{"formula": "(103) twin boundary in monoclinic HfO2", "xc": "HSE06 hybrid DFT", "remark": "from thin grains and few k-points, so it can be tenths of an eV off; the two grains' band edges are offset, which narrows the gap; a lower structure may exist; may depend on the cell's size", "calculated band gap [eV]": 5.70, "highest occupied level relative to the bulk valence band maximum [eV]": 0.12, "lowest empty level relative to the bulk conduction band minimum [eV]": 0.14}